{"compound": "a-In–Ga–Zn–O with cation ratio In:Ga:Zn = 1:2:1", "system": "O atom (neighbours Ga at 1.85 Å (which has 4 O), Zn at 1.92 Å (4 O), In at 2.06 Å (4 O); 3.03 Å from the defect) at an O vacancy (charge 0; the missing O was bonded to 1 In, 1 Ga and 1 Zn; nearest metals Ga at 1.7 Å, Zn at 1.7 Å, In at 2.9 Å, Ga at 3.1 Å and Ga at 3.2 Å)", "method": "r²SCAN ΔSCF", "remark": "not checked against measurements; a learned potential made the glass; includes a lasting rearrangement of the glass", "core-level O 1s binding-energy shift (relative to its element's mean in the defect-free film) [eV]": 0.62}
{"compound": "Mo(110)/m-HfO2(010)/Mo(110) MIM structure with 5.6 added oxygen atoms per nm²", "system": "O atom (bonded to 1 Mo at 2.01 Å and 2 Hf at 2.03 to 2.05 Å; 2.9 Å from the defect's centre; 1.9 Å into the monoclinic HfO2(010) from the electrode's outer plane) at N on O's site (1.7 Å into the monoclinic HfO2(010) from the electrode's outer plane) in a stack", "method": "LAK ΔSCF on r²SCAN geometries", "remark": "atoms' shifts narrowly missed their lab check; one small model of the interface", "core-level O 1s binding-energy shift (relative to the same atom without the defect) [eV]": -0.11}